| Formula | Space group | Case | Functional | Remark | Result |
|---|---|---|---|---|---|
| Ga DB (As_2O back-bonded) near Al2O3/GaAs(001) with Ga termination | - | 0.8 Å into the GaAs from interface 1, the upper cation-terminated (001) face of GaAs against Al2O3, total charge +1, reaction: Ga-H → bare Ga + H in a nearby bond | r2SCAN + harmonic transition-state theory | one path at one site in one model; the bonds that change differ from those named; the products have a lower arrangement; only H's modes are counted, with one too many at the saddle; no tunnelling; not checked against measurements | kinetic isotope effect on the reverse rate, hydrogen over deuterium (at 125 °C) 1.1; kinetic isotope effect on the reverse rate, hydrogen over deuterium (at 400 °C) 1.0 |
| reaction Zr(N(CH3)2)(Cp)* → Zr(Cp)* + N(CH3)2* on Si-terminated ZrSi2(021) (axes c < a < b) | - | - | r2SCAN+rVV10//rev-vdW-DF2 | this method puts whole depositions too far uphill | reaction energy (each species adsorbed separately) -0.79 eV |
| α-Co | - | substitutional tantalum atom | RPBE | this method missed its lab check | isotropic principal value of the elastic dipole (positive if it expands the crystal) 7.3 eV |
| amorphous InGaZnO4 of low density (5.53 g/cm³) | - | H atom (neighbours Zn at 1.66 Å (which has 4 O), In at 1.87 Å (4 O); nearest O at 2.50 and 2.51 Å) at interstitial H (charge -1; as H on metal; nearest metals Zn at 1.7 Å, In at 1.9 Å, Zn at 3.0 Å, Ga at 3.3 Å and Ga at 3.5 Å) | HSE06 on r2SCAN geometries | such values missed their lab check, which had only other elements; a learned potential made the glass; usually not the lowest form at this charge | quadrupole coupling C_Q of ²H 0.066 MHz; field-gradient asymmetry η 0.37 |
| wurtzite GaN | P6_3mc | germanium incorporated on the nitrogen sublattice, charge 0, spin 1/2, about C1 symmetry, nucleus: Ga with 3 N at 1.91 to 1.93 Å and 1 Ge at 2.33 Å, 2.33 Å from the atom with the most spin | r2SCAN on HSE06 geometries | the isotropic part lacks core polarization; in a test radical the isotropic part was over 25% off the all-electron value | isotropic ⁶⁹Ga hyperfine coupling a 174 MHz; axial ⁶⁹Ga hyperfine coupling b (A∥ = a + 2b) 61.4 MHz |
| isolated neutral H–Ru diatomic system | - | lowest electronic state found, classical scattering, repulsive part of the potential, vs. center-of-mass energy | scalar-relativistic ωB97M-V | not checked against measurements | momentum-transfer cross section (at 100 eV) 1.04 Å²; momentum-transfer cross section (at 300 eV) 0.511 Å²; momentum-transfer cross section (at 1000 eV) 0.179 Å²; momentum-transfer cross section (at 3000 eV) 0.0566 Å² |
| freestanding (011)-oriented nonpolar Pbcn HfO2 thin film with a thickness of 8 cation layers | - | indices defined for lattice constants 4.9, 5.7, 5.2 Å, nothing adsorbed | LDA on r2SCAN+rVV10 geometries | not checked against measurements | surface energy (mean of both faces) 1.88 J/m²; energy relative to the bulk monoclinic (P21/c) phase 740.5 meV per cation; energy of the crystal that it was cut from relative to the bulk monoclinic (P21/c) phase 184.9 meV per cation; magnitude of the difference between its faces' vacuum levels 0.00 eV |
| polar orthorhombic (Pca21) HfO2 with Gd on 6.25% of the cation sites and Ta on 6.25% of the cation sites | - | stress-free, one quasi-random Hf28Gd2Ta2O64 cell, uniform polarization reversal with the polar and spacer layers swapping roles | LDA | the same calculation in r2SCAN+rVV10 missed its lab check; another path to the same state is lower; real films switch at far lower fields | intrinsic coercive field from the path's steepest slope (forward) 18.8 MV/cm; intrinsic coercive field from the path's steepest slope (backward) 19.1 MV/cm |